DFT results

## zirconium disilicide in Cmcm, no. 63, Oᵢ migration, in the slowest direction, along [010]
r2SCAN+rVV10 + harmonic transition-state theory on rescaled r2SCAN geometries and vibrations results
remark: not checked against measurements; an unconverged hop may be higher; most of the impurity would be trapped at vacancies, so a measured diffusivity would be lower
log10 of the diffusivity in m²/s (100 °C): -25.4
log10 of the diffusivity in m²/s (400 °C): -17.0
log10 of the diffusivity in m²/s (800 °C): -13.1
activation energy of diffusion (Arrhenius slope at 400 °C): 1.40 eV
log10 of the diffusion prefactor D0 in m²/s (400 °C): -6.5